DFT results

Formula	Space group	Case	Functional	Remark	Result
OH-terminated α-cristobalite SiO$_{2}$(101), 4.9 single SiOH/nm²	-	reaction O-Sb(NMe2)2* + H → O-Sb(NMe2)(NMeCH2)* + H2 (hydrogen abstraction by a radical; following O-H* + Sb(NMe2)3 → O-Sb(NMe2)2* + HNMe2; the grafted Sb is bonded to one O of the surface), 1.63 nm² surface cell	RPBE//r2SCAN+rVV10	not checked against measurements	activation barrier (from the adsorbed state) -0.03 eV; transition-state energy (relative to the separated reactants) 0.03 eV; reverse barrier (largest rise from a minimum to a saddle) 0.77 eV; overall barrier (largest rise from any state to a later one, desorption included) 0.06 eV
AlN	-	complex of a Zr-on-Al substitution and an Y-on-Al substitution, charge 0, spin 1/2, about Cs symmetry, nucleus: N with 3 Al at 1.88 to 1.90 Å, 1 Zr at 2.15 Å and 1 Y at 2.93 Å, 2.15 Å from the atom with the most spin	PBEsol on HSE06 geometries	-	isotropic ¹⁴N hyperfine coupling a -1.44 MHz; axial ¹⁴N hyperfine coupling b (A∥ = a + 2b) 2.00 MHz; quadrupole coupling eQVzz/h of ¹⁴N -0.79 MHz; net spin on the atom (in its Voronoi cell) 0.063 electrons
bare Co(0001)	-	ordered monolayer of the carboxylic acid C12H22O2 (R-COOH → RCOO* + ½ H2, R = undec-10-enyl)	optB88-vdW on rev-vdW-DF2 geometries	this kind of calculation missed its lab check	packing density with the lowest energy per molecule (out of 3.81, 4.76 and 5.44) 4.76 molecules/nm²
beta-Ga$_{2}$O$_{3}$	-	complex of interstitial O and an In-on-Ga substitution, global-minimum configuration found for each charge state	DD-r2SCAN	not checked against measurements	relaxation volume (charge -2, Fermi level at the valence band top) 14.5 Å³; relaxation volume (charge -2, Fermi level at the conduction band bottom) 0.1 Å³; slope of the formation energy with tensile biaxial strain in the (001) plane (charge -2, Fermi level at the valence band top) -223 meV/%; slope of the formation energy with tensile strain under uniaxial stress along [100] (charge -2, Fermi level at the valence band top) 58 meV/%
a-In-Zn-O (cation ratio In:Zn = 1:2)	-	mean spectrum of 8 random O atoms, pristine structure from quench run 1, 1 eV line broadening, absolute energy scale set by the measured peak of ZnO	LAK with a full core hole on r2SCAN geometries	not checked against measurements; a learned potential made the glass	peak cross-section of the O K-edge absorption (1st of 2 peaks) 0.94 Mb; peak cross-section of the O K-edge absorption (2nd of 2 peaks) 0.71 Mb
gas-phase abstraction Pt(CH3)3Cp + NH2 → Pt(CH2)(CH3)2Cp + NH3	-	-	ωB97M-V//ωB97X-D3(BJ)	this method missed its lab check on transition metals' reaction enthalpies	reaction enthalpy at 298 K -29.3 kJ/mol; Gibbs energy of reaction at 100 °C and 1 bar -31.4 kJ/mol; Gibbs energy of reaction at 200 °C and 1 bar -32.4 kJ/mol; Gibbs energy of reaction at 300 °C and 1 bar -33.5 kJ/mol; Gibbs energy of reaction at 400 °C and 1 bar -34.6 kJ/mol
single gold adatom on iridium (111) subjected to 3% in-plane biaxial compression	-	-	transition-state theory on PBEsol with r2SCAN+rVV10's prefactor	not checked against measurements; only a scale, as the barrier is under 3 kT	rate per path of hopping in the easiest direction (400 °C) 8.5e+10 s⁻¹
fluorine-terminated silicon (100) in the 2×1 reconstruction (one F at each end of every dimer)	-	one impact of a neutral 50 eV Ar atom, along the normal, straight-in line passing 1.28 Å from F (z = +1.5 Å) and 1.26 Å from Si (z = 0), z from the top, slab at 0 K	DFT-r2SCAN	not checked against measurements; not converged with the k-mesh; one trajectory, not a mean	lasting energy change (of the relaxed slab and whatever left it, at rest, over the untouched slab and the free projectile) 10.26 eV
the aqueous half-reaction [Sn(C6H6O7)(OH)2(H2O)2] + 2 e⁻ ⇌ [Sn(C6H4O7)(H2O)]²⁻ + 3 H2O	-	ligand, in any protonation state: citrate	LC-ωPBE-D3(BJ)/SMD//B3LYP-D4 with no outer waters and a literature proton hydration energy	the same calculation in ωB97M-V/SMD missed its lab check; the method's mean absolute error on like measurements is 0.44 V	standard reduction potential vs SHE -0.03 V
single Co adatom on the Cu(110) surface	-	-	transition-state theory on RPBE with r2SCAN+rVV10's prefactor	the same calculation in r2SCAN+rVV10 missed its lab check on barriers; the adatom is metastable, as it's lower once it enters or rearranges the surface; the prefactor is assumed, and may be tenfold off	rate per path of exchange with a surface atom (25 °C) 3.7e+07 s⁻¹; rate per path of exchange with a surface atom (100 °C) 3.8e+08 s⁻¹; rate per path of exchange with a surface atom (250 °C) 5.5e+09 s⁻¹; rate per path of exchange with a surface atom (400 °C) 2.4e+10 s⁻¹
Na$_{2}$Si$_{2}$O$_{5}$ glass	-	one H2 molecule, at one cell's bottleneck, in a ring of 3 Na, 3 Si and 6 O atoms, centred 0.63 Å from the nearest atom of the undisturbed glass, closest contact H to O 1.94 Å	r2SCAN on r2SCAN+rVV10 geometries	not checked against measurements; a learned potential made the glass; bonds of the glass change; the top is approximate, as no saddle converged	barrier to permeation (highest point of the easiest path through the glass, relative to the free gas) 0.89 eV; barrier to diffusion (highest point of the easiest path through the glass, relative to the lowest site) 0.96 eV
aqueous-phase scission of the yttrium–oxygen bond in Y(OH)F(H$_{2}$O)-OY(OH)$_{2}$(H$_{2}$O) (a molecular model for Y$_{2}$O$_{3}$) by HCl	-	etchant conc. 1 M, its parts pre-associated, 3 added explicit waters, alternate to the lowest path located, metal takes up the entering group first	ωB97M-V/C-PCM//B3LYP-D4	this method missed its lab check; the metal has fewer neighbors than in many solids, so may react far more easily than its film; the metal may hold too few waters; ωB97M-V's barriers on metals are below measured ones; forms with a further bridge, which can be much lower, were left out	Gibbs energy barrier at 25 °C (largest rise from the reactants or any minimum reached first) 94.7 kJ/mol
ScAl$_{3}$	No. 221	random distribution of Ge on the Al sublattice, 16% of Al sites, equivalent to 12.0 per 100 total lattice sites, no thermal vibrations, isotropic average	PBEsol + Kubo-Greenwood	-	residual resistivity 24.2 μΩ cm; residual resistivity per defect concentration 2.0 μΩ cm per % of sites
a single Al adatom on Ta(110) under 3% of biaxial tension	-	-	RPBE	the same calculation in r2SCAN+rVV10 missed its lab check on metal adatoms	adsorption energy from the free atom (negative if bound) -3.383 eV
c-In$_{2}$O$_{3}$	-	Ir-on-In substitution, charge +1, spin 1/2, on the In site with 6 O at a mean 2.18 Å, about Ci symmetry, nucleus: In with 6 O at 2.11 to 2.29 Å, 3.35 Å from the atom with the most spin, mean of 2 alike	DD-PBE0 on HSE06 geometries	-	net spin on the atom (in its Voronoi cell) 0.011 electrons
a shorted capacitor of wurtzite Al0.67Sc0.33N (0001) between Au(001) electrodes	-	8 cation planes thick, ordered alloy with zigzag chains of the rarer cation, fcc Au strained to fit the film, abrupt single-domain model	LDA on r2SCAN+rVV10 geometries	the same calculation in r2SCAN+rVV10 missed its lab check; includes any change in the interface's bonding	change in the electron barrier on polarization switching (pointing away from the electrode minus toward it) 0.57 eV
orthorhombic Hf0.5Zr0.5O2 between TiN(111) electrodes with 5.6 more O per nm²	-	O atom (bonded to 2 Hf at 2.03 to 2.16 Å and 1 Zr at 2.05 Å; 2.9 Å from the defect's centre; 4.2 Å into the orthorhombic Hf0.5Zr0.5O2 from the electrode's outer plane that the polarization points away from) at Al on Zr's site (3.1 Å into the orthorhombic Hf0.5Zr0.5O2 from the electrode's outer plane that the polarization points away from) in a stack	LAK ΔSCF on r2SCAN geometries	atoms' shifts narrowly missed their lab check; one small model of the interface; the oxide has a head-to-head domain wall; the shift's zero is unsure by a few tenths of an eV	core-level O 1s binding-energy shift (relative to the mean line 3 to 5.5 Å from the metal in the orthorhombic Hf0.5Zr0.5O2 without the defect) -0.55 eV
amorphous Ta$_{2}$O$_{5}$ with a surface OH density of 4.7 nm⁻²	-	Hf atom (in C4H12HfN2; bonded to 2 N, and to 3 O of the surface) of the adsorbed product of the step O-H* + O-Hf(NMe2)3* → (O)2Hf(NMe2)2* + HNMe2 (earlier: Hf(NMe2)4 binds at O-H and loses NMe2 as HNMe2), adsorbed at an areal density of 0.79/nm²	PBEsol ΔSCF on r2SCAN+rVV10 geometries	its lab check passed, but had no case like this; one small patch, and a learned potential made the glass; the surface is metastable, as it has a lower form; its calibration, in a metal, may not carry over; the product may have lower forms; less sure for a transition metal in a compound	core-level Hf 4f7/2 binding energy (from the vacuum level of the adsorbate-free surface, calibrated to one measured line) 20.18 eV
cubic BAs	F-43m	As on B's site next to Be on B's site, in its lowest form at each charge	DFT-HSE06	not checked against measurements	change in formation energy at a hydrostatic volume change of -1.5% (charge 0) 310 meV; change in formation energy at a hydrostatic volume change of +1.5% (charge 0) -304 meV; change in formation energy at -2% biaxial strain in the (001) plane in the most favourable orientation (charge 0) 578 meV; change in formation energy at +2% biaxial strain in the (001) plane in the most favourable orientation (charge 0) -661 meV; change in formation energy at -1% strain under uniaxial stress along [110] in the most favourable orientation (charge 0) 123 meV; change in formation energy at +1% strain under uniaxial stress along [110] in the most favourable orientation (charge 0) -182 meV
In-Ga-Zn oxide (amorphous, 10:1:1 metal atomic ratio)	-	In atom (bonded to 5 O; 2.57 Å from the defect) at interstitial H (charge +1; as a hydroxyl; nearest metals In at 2.5 Å, In at 2.6 Å, In at 2.6 Å, In at 2.8 Å and In at 3.1 Å)	DFT-r2SCAN	such values missed their lab check, which had only other elements; a learned potential made the glass; includes a lasting rearrangement of the glass	quadrupole coupling C_Q of ¹¹⁵In 346 MHz; field-gradient asymmetry η 0.52
transition state for the gas-phase protolysis reaction SiCl(CH$_{3}$)$_{3}$ + PH$_{3}$ → CH$_{3}$SiCl(CH$_{3}$)PH$_{2}$ + CH$_{4}$	-	singlet PES	ωB97X-D3(BJ)	-	H-C distance (forming bond) 1.29 Å; H-C Mayer bond order (forming bond) 0.44
monoclinic ZrO$_{2}$	No. 14	complex of an Y-on-Zr substitution and a Ta-on-Zr substitution, global-minimum configuration found for each charge state	HSEsol	not checked against measurements	relaxation volume (charge 0) 2.0 Å³; slope of the formation energy with tensile biaxial strain in the (001) plane (charge 0) -33 meV/%; slope of the formation energy with tensile strain under uniaxial stress along [100] (charge 0) -12 meV/%
an O vacancy with added F near the interface of HfO2 on Si(001)	-	1.1 Å into the amorphous HfO2 from interface 1, the upper (001) face of Si against HfO2	DFT-HSE06	one site in one model; not checked against measurements	binding energy (positive if bound) relative to interstitial F 6.0 Å into the amorphous HfO2 (Fermi level at the VBM of Si) 2.55 eV; binding energy (positive if bound) relative to interstitial F 6.0 Å into the amorphous HfO2 (Fermi level at mid-gap of Si) 1.42 eV
single W atom adsorbed at an A-type, square-microfaceted step of Ag(111)	-	-	transition-state theory on r2SCAN+rVV10	this method missed its lab check on barriers; the adatom is metastable, as it's lower once it enters or rearranges the surface; the prefactor is assumed, and may be tenfold off	rate per path of descending the step by exchange (25 °C) 3.3e+10 s⁻¹
MgO(100) slab, bare before O was replaced by 2 F at 8.5 per nm²	-	recoil ejection of MgF4 from the surface, kick along the outward normal to the group MgF4 as a whole with ligands that it shared with its neighbours, which has 1 Mg-O and 6 F-Mg bonds to the surface and whose Mg is outermost, 1.41 nm² cell at 0 K, one trajectory after a recoil of 11.25 eV, the departing fragment being the kicked atoms with any ligands that hung on them, less any that have broken away	r2SCAN molecular dynamics	-	kinetic energy of the departing fragment along the normal (at 12.87 fs) 8.60 eV; kinetic energy of the departing fragment along the normal (at 25.16 fs) 5.97 eV; kinetic energy of the departing fragment along the normal (at 42.96 fs) 3.36 eV; kinetic energy of the departing fragment along the normal (at 65.77 fs) 1.40 eV; kinetic energy of the departing fragment along the normal (at 95.77 fs) 1.30 eV; kinetic energy of the departing fragment along the normal (at 146.77 fs) 0.64 eV
3C-SiC	-	Cr-on-Si substitution, 3C polytype, charge +1, spin 1/2, about D2d symmetry, nucleus: Si with 4 C at 1.88 to 1.90 Å, 3.1 Å from the atom with the most spin, mean of 8 alike	PBEsol on HSE06 geometries	-	net spin on the atom (in its Voronoi cell) 0.010 electrons
TiN(100) slab, bare before N was replaced by 2 O at 5.6 per nm²	-	recoil ejection of Ti from the surface, kick along the outward normal to the Ti atom, which has 1 Ti-N and 4 Ti-O bonds to the surface and is outermost, 0.71 nm² cell at 0 K, one trajectory after a recoil of 14.67 eV	r2SCAN molecular dynamics	-	force pulling the Ti back (at 79.63 fs) 0.88 eV/Å; force pulling the Ti back (at 99.28 fs) 0.48 eV/Å; force pulling the Ti back (at 121.73 fs) 0.36 eV/Å
Al$_{2}$Pt	No. 225	N in an interstitial position, P_N$_{2}$ = 1 bar, solid solution only, compounds not considered	PBEsol on rescaled r2SCAN geometries	not checked against measurements; the lowest interstitial has a host atom off its site, which may take a high barrier to reach; in the undisturbed crystal it would dissolve less, bind to vacancies much more strongly and perhaps move faster	log10 of the solubility in N atoms per host atom (100 °C) -6.9; log10 of the solubility in N atoms per host atom (400 °C) -5.3; log10 of the solubility in N atoms per host atom (800 °C) -4.5
a-In-Zn-O (cation ratio In:Zn = 5:1)	-	In atom (with a share of the trapped electrons; neighbours O at 2.15, 2.19, 2.25, 2.29 and 2.37 Å; nearest metal Zn at 2.88 Å; 2.88 Å from the defect) at interstitial H (charge -1; as a hydroxyl; nearest metals Zn at 2.5 Å, In at 2.7 Å, In at 2.9 Å, In at 2.9 Å and In at 3.1 Å)	LAK ΔSCF on r2SCAN geometries	not checked against measurements; a learned potential made the glass; it may ionize in a larger cell; metals trap two of the electrons, and in HSE06 such forms are almost never as stable as charge +1; includes a lasting rearrangement of the glass; without the cell's charged background, about 0.2 eV higher per unit of positive charge	core-level In 3d binding-energy shift (relative to its element's mean in the defect-free film) -0.67 eV
alpha-Al$_{2}$O$_{3}$	No. 167	complex of a Si-on-Al substitution and a Si-on-Al substitution, charge +1, spin 1/2, about C1 symmetry, nucleus: O with 1 Si at 1.70 Å and 2 Al at 1.85 to 1.96 Å, 2.45 Å from the atom with the most spin	PBEsol on HSE06 geometries	this charge is never the stable one	isotropic ¹⁷O hyperfine coupling a -111 MHz; axial ¹⁷O hyperfine coupling b (A∥ = a + 2b) -9.29 MHz; net spin on the atom (in its Voronoi cell) 0.083 electrons
bare Mo(110)	-	N atom (in C8H24N4Ta; bonded to 2 C and Ta, and to Mo of the surface; one of 3 alike) of the adsorbed product of the step Ta(NMe2)5 → Ta(NMe2)4* + NMe2*, coverage 0.89 per nm²	PBEsol ΔSCF on r2SCAN+rVV10 geometries	not checked against measurements; the product may have lower forms	core-level N 1s binding-energy shift (relative to N bonded to 2 C and Ta in gaseous Ta(NMe2)5, a mean over 5 such atoms, after adding the adsorbate-free surface's work function) 1.01 eV
the gas-phase protolysis SiI3CH3 + HI → SiI4 + CH4	-	-	r2SCAN-D4//ωB97X-D3(BJ)	-	reaction enthalpy at 298 K -58.4 kJ/mol